Simulation summary

r2SCAN on r2SCAN+rVV10 geometries gives an O atom (bonded to N, and to Zr of the surface) of intact adsorbed N2O on clean (-111)-oriented monoclinic ZrO2 surface (coverage 0.75 × 10¹⁴ cm⁻²) (remark: less sure, as electrons probably drifted into a level that the hole pulls down) a q_Bader(O) with the core hole (hole charge included) of -0.26 e and a Bader electrons gained by the adsorbate upon core-hole creation (overestimates the charge transfer) of 0.17. r2SCAN with semicore states gives an In atom (bonded to 6 O at 2.09 to 2.34 Å) in amorphous In2O3 (defect-free, quenched sample 6) (remark: such values missed their lab check, which had only other elements; a learned potential made the glass) a ¹¹⁵In C_Q of 171 MHz. G0W0@ωB97X-D3(BJ)//ωB97X-D3(BJ) predicts that gaseous ZnCl(OH) (name: chloro(hydroxo)zinc) (remark: not checked against measurements) has a binding energy of occupied level 8, counted from the highest, with levels of like energy grouped of 18.8 eV, a binding energy of occupied level 9, counted from the highest, with levels of like energy grouped of 24.8 eV and a binding energy of occupied level 10, counted from the highest, with levels of like energy grouped of 30.4 eV. HISS predicts that a vacancy of O in wurtzite BeO (P63mc) (net spin 0 μB at charge +2 and 1 μB at charge +1) (remark: such values missed their lab check) has a vertical PL energy, conduction band electron captured by the defect at q = +2 of 4.01 eV, a Franck-Condon photoionization energy for electron release from charge +1 of 8.22 eV, an E_em for hole capture at q = +1 (vertical, if radiative) of 2.63 eV and a vertical optical transition energy for hole ionization at q = +2 of 6.83 eV.